Calculated properties

Task: estimate the PBE0 result for a neutral O vacancy (next to 2 Ti) in Pb2ZrTiO6 (P4mm) (30-atom cell) (remark: doubtful).
Answer: calculated largest E_g near the Fermi energy 1.904 eV

Q: What does PBEsol give for a neutral Ga antisite on the P site (Ga_P) in Ca4GaP (P4/mmm) (24-atom cell, from the pure elements)?
A: The defect formation enthalpy ΔH_f is 2.54 eV.

Task: estimate the BEEF-vdW result for the (11-20) facet of PtNi3 (R-3m) (7.8 Å film).
Answer: total magnetic moment per atom 0.61 μ_B/atom

Q: What does PBEsol give for AgPdAl3 (P3m1)?
A: The DOS within ~0.4 eV of E_F is 0.201 states/eV per atom and the mixing enthalpy with respect to P-3m1 Ag2Al3 and P-3m1 Pd2Al3 is -36.42 meV atom⁻¹.

Task: estimate the PBEsol result for MnBiVO5 (P-1).
Answer: maximum site-projected spin moment 3.976 μB

Task: estimate the PBEsol+D3(BJ) result for the (010) facet of ordered Cd0.25Hg0.25Zn0.5Te (Cm) (11.1 Å film) (remark: doubtful: it includes the strain energy of another functional's geometry).
Answer: specific surface energy 0.47 J m-2

Task: estimate the r²SCAN result for a Co atom occupying an In lattice site (Co_In) in zinc-blende indium antimonide (F-43m) (1 in 16).
Answer: lattice constant a 6.508 Å, doped-site bond distance d_avg, averaged over the 4 nearest neighbours 2.579 Å and relative change in mean atomic volume -2.234 %

Q: What does MS-PBEl give for a neutral Pb antisite on the Br site (Pb_Br) in Pb2GeBr6 (P-31m) (27-atom cell, from the pure elements) (remark: doubtful: it includes the strain energy of another functional's geometry)?
A: The defect formation enthalpy ΔH_f is 2.88 eV.

Task: estimate the r2SCAN+D3(BJ) result for a sheet of SrThBr6 (Pmma) (1 layer).
Answer: m_h* (harmonic average over directions) 1.032 m0

Task: estimate the PET-OMat-S+D3(BJ) (machine-learned potential) result for ordered ZrI2.5Cl0.5 (Amm2).
Answer: formation energy per atom -1.41 eV atom⁻¹

Q: What does rVV10 give for Si substituting for In (site 3 of 3) in In3GaSe4 (P-1) (1 in 12)?
A: The lattice constant a is 4.024 Å, the b is 7.036 Å, the unit-cell edge length c is 17.02 Å, the doped-site bond distance d_avg, averaged over the 4 nearest neighbours is 2.429 Å and the relative change in mean atomic volume is -1.060 %.

Task: estimate the r2SCAN+rVV10 result for the (11-20) facet of LaCuS2 (P3m1) (12.1 Å film).
Answer: specific surface energy 0.67 J m-2

Q: What does PBEsol give for the (001) facet of Co2PdNi6 (C2/m) (21.3 Å film)?
A: The specific surface energy is 2.92 J m-2.

Q: What does r²SCAN give for the (110) facet of Hf5RuRh4 (P4/mmm) (7.0 Å film)?
A: The work function Φ is 4.19 eV.

Q: What does vdW-DF3-opt2 give for the (10-10) facet of Ti3Cu4Si2 (P-62m) (10.5 Å film) (remark: doubtful: it includes the strain energy of another functional's geometry)?
A: The specific surface energy is 2.45 J m-2.

Q: What does N12 give for Sc3Zn4Al2 (C2/m)?
A: The calculated electronic band gap is 0.00 eV.

Q: What does r²SCAN give for Al substituting for In in Sr5InGe2 (Fmmm) (1 in 4)?
A: The substitution energy E_sub is 0.98 eV.

Q: What does HSE06 give for the (010) facet of NaC (sodium carbide) (Immm) (8.1 Å film)?
A: The calculated electronic band gap is 4.37 eV.

Task: estimate the r²SCAN result for TaNbCr3Co (P2/m) (remark: doubtful).
Answer: V/N 13.5 Å^3/atom

Task: estimate the PBEsol result for Zr5In3 (Fmmm) (remark: without LO-TO splitting).
Answer: highest optical phonon frequency at Γ 188 cm-1

Task: estimate the HSE06 result for HgZn6Te7 (P1).
Answer: calculated largest E_g near the Fermi energy 1.752 eV and calculated ε(lowest unoccupied) − ε(highest occupied) 1.752 eV

Task: estimate the PBEsol result for Hf3Zr3CoIn2 (P-62m).
Answer: V/N 20.4 Å^3/atom

Task: estimate the vdW-DF result for Bi2PbSnO6 (R3).
Answer: formation energy per atom -1.31 eV atom⁻¹

Q: What does PBEsol give for the (100) facet of ordered RbCl0.8I0.2 (C2/m) (20.5 Å film)?
A: The IP is 4.34 eV.